Calculated properties

DFT (r2SCAN) gives cubic TiRhCoCd [F-43m] a cell parameter a of 6.130 Å, a calculated density of 9.288 g/cc and an average nearest-neighbor distance of 2.654 Å.

DFT (PBEsol) predicts that tetragonal MoRu5Si4 [P4/mmm] has a cell parameter a of 2.884 Å, a unit cell dimension c of 15.25 Å, a calculated density of 9.340 g/cc and an average nearest-neighbor distance of 2.505 Å.